First-principles data

Co4NiCu [P-6] was studied in DFT-r2SCAN (remark: without LO-TO splitting), where its highest phonon wavenumber at q = 0 (without LO–TO splitting) equals 295 1/cm.
Within MACE-MPA-0 (machine-learned potential), Co$_{4}$Pd$_{3}$Ru [#71] (remark: without LO-TO splitting) is found to have a highest phonon wavenumber at q = 0 (without LO–TO splitting) of 205 1/cm.
Sc4C3P [R-3m] was studied in PET-OMat-S (machine-learned potential) (remark: without LO-TO splitting), where its highest phonon wavenumber at q = 0 (without LO–TO splitting) equals 518 1/cm.
Mn$_{2}$Fe$_{5}$Co [#99] was studied in MEAM (force field) (remark: without LO-TO splitting), where its highest phonon wavenumber at q = 0 (without LO–TO splitting) equals 282 1/cm.